Simulation summary

a-As2Se3, reaction As-Se + H2 → As-H + H-Se of one molecule with one As-Se bond, As–Se site (2.52 Å, chosen for a low product energy), reactant complex: attacked As bonded to 3 Se, leaving Se to 2 As, angle 87° relative to the bond by r2SCAN+rVV10 (remark: a learned potential made the glass) => As–Se distance for the scissile bond (attacked to departing atom) 2.51 angstrom, d(As–H) between the attacked atom and the attacking atom from the molecule 5.39 angstrom, distance between the attacking H of the molecule and the transferred H 0.75 angstrom, internuclear distance r from the migrating H to the leaving-group Se 4.35 angstrom